Simulation summary

[r²SCAN+D3(BJ)-ATM] rhombohedral niobium gallium carbide (Nb₂GaC) in R3̄m, #166, (112̄0) slab, slab thickness = 6.2 Å: work function = 3.59 eV
[TASK] cubic NbW₂Mo(110) in F4̄3m, #216, slab thickness = 9.0 Å: work function = 4.22 eV
[HISS+SOC] RhPt₃In, (001)-cut slab, thickness ≈ 8 Å, indexed as {110} in the underlying tetragonal cell, Cd substituted for the outermost In (remark: doubtful: this k-mesh is coarse for a metal): work function = 5.00 eV
[MVS] tetragonal lanthanum platinum borocarbide (LaPt₂B₂C) in I4/mmm, #139, (100) slab, slab thickness = 3.8 Å: work function = 3.75 eV
[HISS] SrMgAg5 in I-4m2, (100) surface, 10.8 Å film: work function = 3.77 eV
[HSEsol] tetragonal LaRh₄Sn₆(001) in I4̄2m, #121, slab thickness = 4.8 Å: work function = 4.62 eV
[DFT-PBEsol] trigonal Ni₂AgIn₂(0001) in P3̄m1, #164, slab thickness = 10.4 Å: work function = 4.27 eV
[DFT-PBEsol] L10 CoNi(110) in P4/mmm, #123, slab thickness = 5.1 Å: work function = 4.91 eV
[DFT-r2SCAN] rhombohedral Pd₂AuSn₄(101̄1) in R3̄m, #166, slab thickness = 11.2 Å (remark: doubtful): work function = 4.40 eV
[DFT-r2SCAN] tetragonal Y₄BiTe₃(100) in I4/mmm, #139, slab thickness = 15.3 Å: work function = 3.10 eV
[DFT-PBEsol] cubic SrLaAuGe(110) in F4̄3m, #216, slab thickness = 7.9 Å: work function = 3.13 eV
[HSEsol] trigonal Ir₂Rh(0001) in P3̄m1, #164, slab thickness = 13.2 Å: work function = 5.66 eV
[DFT-r2SCAN] RuPdO₄, (010)-cut slab, thickness ≈ 10 Å, indexed as {110} in the underlying tetragonal cell, C substituted for the outermost O: work function = 5.72 eV
[revTPSS] WMoSeTe3, Bi substituting for Te (site 1 of 3) in a sheet, 1 in 18 (remark: doubtful): work function = 5.10 eV
[DFT-PBEsol] monoclinic Pt₃S₂Se₂Te₂(001) in C2/m, #12, slab thickness = 17.4 Å: work function = 5.09 eV
[DFT-PBEsol] tetragonal Sc₄TiAs₅(100) in I4/m, #87, slab thickness = 8.4 Å: work function = 4.10 eV